Simulation summary

TASK gives interstitial H near the β-Ga2O3(-201)/a-SiO2 interface (0.1 Å into the β-Ga2O3 from interface 2, bonded to 1 O at charge +1, bonded to 1 Ga at charge -1) (remark: one site in one model; its depth differs with its charge; the same calculation in HSE06 missed its lab check) a (+1/-1) trap energy level above the β-Ga2O3 valence band (E_T − E_V) of 3.33 eV.
r²SCAN on HSE06 geometries predicts that Fe on Ga's site next to Mg on Ga's site in beta-Ga2O3 (C2/m) (charge 0, spin 2, on the Ga site with 6 O at a mean 2.00 Å and the Ga site with 6 O at a mean 2.00 Å, about C1 symmetry, nucleus: Fe with 6 O at 1.79 to 2.10 Å, part of the defect and with the most spin) (remark: transition-metal guests' couplings missed their lab check; the orbital term is left out, and may be large) has a ⁵⁷Fe Fermi contact coupling of -14.0 MHz and an anisotropic ⁵⁷Fe hyperfine coupling constant b (A∥ = a + 2b) of 3.38 MHz.
LAK on r²SCAN geometries predicts that a Ga atom (bonded to 4 O; 3.26 Å from the defect) at an O vacancy (charge +2; the missing O was bonded to 4 In; nearest metals In at 2.3 Å, In at 2.4 Å, In at 2.6 Å, In at 2.7 Å and Ga at 3.3 Å) in amorphous phase of In-Ga-Zn-O with 3:2:1 cation stoichiometry (remark: such values missed their lab check; a learned potential made the glass; the structure isn't a minimum in HSE06; the sign means little, as η is near 1) has a ⁷¹Ga quadrupolar coupling constant C_Q of 28.6 MHz.
r2SCAN meta-GGA predicts that the (111) surface of PbSe (Fm-3m) (17.8 Å slab, relaxed in the 1×1 cell, cut between atomic planes 1.78 Å apart, with Se outermost on one side and Pb on the other, on the side cut with Se outermost, for the outermost Se atom) (remark: may depend on the slab's thickness) has an atomic displacement along the outward surface normal from the bulk-truncated position of 0.25 Å, a displacement parallel to the surface from the ideal bulk site of 0.00 Å, a q_Bader of -0.65 e and a closest Se-Pb contact of 2.872 Å.
PBEsol on HSE06 geometries gives substitutional nitrogen on the oxygen site adjacent to an oxygen vacancy in cubic Y2O3 (Ia-3) (charge +2, spin 1/2, about C1 symmetry, nucleus: Y with 5 O at 2.22 to 2.34 Å and 1 N at 2.39 Å, 2.39 Å from the atom with the most spin) (remark: the isotropic part lacks core polarization) a ⁸⁹Y isotropic hyperfine coupling constant of 5.03 MHz and a ⁸⁹Y uniaxial hyperfine constant (A∥ − a_iso)/2 of -0.64 MHz.
r2SCAN meta-GGA predicts that the 12 non-hydroxyl O atoms (those within 4 Å of the defect) at interstitial H (charge -1; as a hydroxyl; nearest metals Zn at 2.5 Å, Zn at 2.5 Å, Zn at 3.3 Å, Zn at 3.4 Å and Zn at 3.6 Å) in amorphous gallium-zinc oxide (1:5 Ga:Zn) (remark: not checked against measurements; a learned potential made the glass; it may ionize in a larger cell; metals trap two of the electrons, and in HSE06 such forms are almost never as stable as charge +1; without the cell's charged background, about 0.2 eV higher per unit of positive charge) has an average O 1s XPS binding-energy shift (initial-state approximation, referenced to the same atoms without the defect) of -0.02 eV.
r2SCAN meta-GGA gives zinc blende GaN co-doped with 4.17% Mg and 2.08% Ta on the cation sites (fully relaxed, single Ga45Mg2TaN48 SQS) (remark: not checked against measurements) a ΔE vs. wurtzite (B4) of 25.7 meV per formula unit.
BEEF-vdW on rev-vdW-DF2 geometries predicts that an ordered monolayer of the carboxylic acid C13H10O2 (R-COOH → RCOO* + ½ H2, R = biphenyl-4-yl) on bare Ir(111) (3.93 molecules per nm², 2 per cell) (remark: not checked against measurements) has a work function of the surface without the monolayer of 5.73 eV.